crystal & symmetry & case & experiment & theory & result \\
\hline
Cu$_2$WTe$_4$ & I$\bar{4}$2m & temperature: 600, bands: hse06, carriers: holes, doping: 19 & - & r²SCAN's bands fitted to HSE06's (with spin-orbit coupling) & band-gap energy of the bands employed, from HSE06 with spin-orbit coupling (SOC) 1.05 eV \\
Ti$_5$C$_4$H & C2/m & - & - & r2SCAN & rigidity modulus 164 GPa; E-modulus 394 GPa \\
Ba3Ti3O6(BO3)2 & P31m & (2-1-11) surface & - & r2SCAN & surface formation energy 1.15 J/m^2 \\
HfSn2S4 & Pnma & - & - & r²SCAN+rVV10 & crystallographic density D$_x$ 5.45 g/cm3; formation energy ΔE$_{cp}$ relative to the most competing phases 28 meV/atom; cohesion energy 4.76 eV per atom \\
chalcopyrite ZnSnAs$_2$ & I$\bar{4}$2d & spin polarization neglected & ZnSnAs2 (chalcopyrite, I-42d): density = 5.53 g/cm³ (pycnometric) & r²SCAN+rVV10 & crystallographic density D$_x$ 5.55 g/cm3; cohesion energy 3.07 eV per atom \\
AgCdBS$_3$ & Cc & - & - & r²SCAN+rVV10 & formation energy -0.47 eV per atom \\
Nb$_5$TcNi$_2$B$_6$ & Cm & - & - & PBEsol & rigidity modulus 190 GPa; E-modulus 466 GPa \\
MnTiGeO5 & No. 62 & - & - & r²SCAN+U & maximum on-site magnetic moment 4.20 Bohr magnetons; μ_0M_s 0.00 T; magnetic energy difference ΔE = E$_{other}$ − E$_{FM}$ (lowest-energy other order) -6 meV per magnetic atom \\
Nb$_3$MoO$_8$ & Cm & - & - & r²SCAN+U & formation energy -2.65 eV per atom \\
Ba$_2$SnBi$_2$ & Immm & - & - & r²SCAN+rVV10 & net spin moment 0.00 Bohr magnetons per atom \\
Co$_2$Al$_9$ & P2$_1$/c & - & - & r2SCAN & bulk modulus K 116 GPa \\
NaSnS$_2$ & Fd$\bar{3}$m & - & - & PBEsol & net spin moment 0.00 Bohr magnetons per atom \\
HfTiN2 & I41/amd & (100) surface & - & PBEsol & work function φ 2.60 eV \\
TaNbC$_2$ & R$\bar{3}$m & (10$\bar{1}$4) surface plane & - & r2SCAN & work function φ 3.62 eV \\
calcite-type ScBO$_3$ & - & - & linear thermal expansion coefficient = 9.72 10⁻⁶/K (calcite type, along c, 298 K) & r²SCAN, quasi-harmonic to first order & r²SCAN linear thermal expansion coefficient α$_c$ at 300 K 12.2 10⁻⁶/K \\
MgP$_3$Te & P2$_1$ & - & - & an independent-particle absorption spectrum (r²SCAN+rVV10, shifted to HSE06's gap) & computed optical absorption edge minus bandgap 0.00 eV; birefringence at 589 nm 0.176; n(589 nm) 2.96 \\
CuPt-ordered InGaAs2 & R3m & - & - & r²SCAN+rVV10 & formation energy -0.37 eV per atom \\
Mn$_3$SbN & P$\bar{4}$m2 & double counting: fixed, bands: r2scan, kelvin: 600 & - & r²SCAN+DMFT at 600 K with a fixed double counting & resistivity change with the assumed scattering rate scaled by 0.1 2 %; paramagnetic PF (DMFT, 600 K) 0.2 μW/(cm K²); κ$_e$(600 K) from paramagnetic DMFT 7.3 W m-1 K-1 \\
CsLiZn2Br6 & P1 & - & - & GW (G0W0@r²SCAN) & computed energy gap 6.33 eV \\
chalcopyrite BeCN$_2$ & - & - & - & HSE06 & computed smallest direct band-gap energy E$_g$,dir 5.18 eV \\
Zn$_3$TiSn$_2$N$_6$ & Pmc2$_1$ & - & - & r2SCAN & bulk modulus K 159 GPa \\
Bi$_2$O(SeO$_4$)$_2$ & C2/m & - & - & r2SCAN & rigidity modulus 16 GPa; E-modulus 42 GPa \\
Sr$_2$OCl$_2$ & Ibam & - & - & r2SCAN & average volume per atom 24.9 Å³ per atom \\
TiTa$_3$C$_4$ & Pm$\bar{3}$m & - & - & r2SCAN & computed energy gap 0.00 eV \\